DFT results

* Dy9S8F11 (C2/m): r2SCAN+rVV10 with independent particles and HSE06's gap spread of the absorption onset energy E_onset between polarisations 1.31 eV, high-frequency dielectric constant ε∞ in the independent-particle approximation 5.14, theoretical maximum solar cell efficiency for a film 500 nm thick 8.9 %, optical absorption coefficient α at 589 nm 0.00 per μm
* NaZnP (P4/nmm), (001) surface: r²SCAN ionisation energy 2.4 eV
* monoclinic Cu1 In5 K4 Se10 (Cc, no. 9): r²SCAN average volume per atom 29 Å3/atom
* tetragonal Cu1 F4 Li1 (I4/mcm, no. 140): r²SCAN net magnetization 0.0 Bohr magnetons per atom
* tetragonal Be1 Mg1 Se2 (I-42d, no. 122), temperature: 300: r2SCAN+rVV10 κL along c at room temperature (r2SCAN-BTE) 16.99 W/m·K
* rhombohedral Ag1 Mg1 Te3 Y1 (R3m, no. 160): HSE06 calculated bandgap energy 1.9 eV
* rhombohedral Br1 I1 Zr1 (R3m, no. 160): HSE06 calculated bandgap energy 1.1 eV
* monoclinic Mo2 V3 W6 (C2/m, no. 12), (51-2) facet: r²SCAN surface energy γ 3.6 J m⁻²